Computed values

formula & case & theory & remark & ¹⁷O quadrupolar coupling constant C_Q [MHz] & electric-field-gradient (EFG) asymmetry η \\
\hline
a-InGaZnO$_4$ at a low density of 4.75 g/cm³ & O atom (bonded to 2 In and 1 Ga at 1.84 to 2.30 Å), melt-quench model no. 1, without defects & r²SCAN & such values missed their lab check; a learned potential made the glass; the sign means little, as η is near 1 & 4.22 & 0.99 \\